1. thermal ALD Co from Co(C5H5)2 and O2 on Co(0001) substrates, doses: 10 Pa for 2 s then 100 Pa for 10 s, with 5 s purges: a mean-field microkinetic model on rev-vdW-DF2 (worse than guessing on published processes) (remark: this model missed its lab check; the growth of metal is probably false, as such processes give oxides; may miss an oxide, with no Hubbard U; the model has no sink for the precursor's carbon, so any that stays limits growth; self-limited growth) net Co growth per cycle (300 °C) 1.9 atoms/nm², net Co growth per cycle (400 °C) 2.1 atoms/nm²
2. thermal ALD of CoSi2 on Si-terminated CoSi2(111) from Co(EtCp)2, then SiH4, then H2, doses: 10 Pa for 2 s then 100 Pa for 10 s then 100 Pa for 10 s, with 5 s purges: a mean-field microkinetic model on rev-vdW-DF2 (worse than guessing on published processes) (remark: this model missed its lab check; growth from the precursor alone may be false; the model has no sink for the precursor's carbon, so any that stays limits growth; no growth of CoSi2; that may be false, as this functional puts deposition too far uphill) net Co growth per cycle (100 °C) 0.00 atoms/nm², net Si growth per cycle (100 °C) 0.00 atoms/nm²
3. thermal ALD of CoAl on Al/Co-terminated CoAl(110) from Co(EtCp)2, then AlI3, then H2, doses: 10 Pa for 2 s then 100 Pa for 10 s then 100 Pa for 10 s, with 5 s purges: a mean-field microkinetic model on r2SCAN+rVV10//rev-vdW-DF2 (worse than guessing on published processes) (remark: this model missed its lab check; the model has no sink for the precursor's carbon, so any that stays limits growth; the slab's lower magnetic state isn't used; self-limited growth, off the film's composition) net Co growth per cycle (400 °C) 0.62 atoms/nm²